## diamond cubic Si, Zn_Si-Cu_i complex, charge +1, spin 1, about C3v symmetry, nucleus: Si with 1 Zn at 2.27 Å and 3 Si at 2.33 Å, 4.11 Å from the atom with the most spin
hybrid DFT (HSE06) results
remark: the ground state is unsure; probably depends on the cell's size
site spin magnetisation (Voronoi-cell integration): 0.010 electrons
PAW-sphere s spin population of the atom: -0.001 electrons
net p-electron spin within the atom's projector augmented-wave sphere: 0.002 electrons
d contribution to the site's PAW-sphere spin magnetisation: 0.003 electrons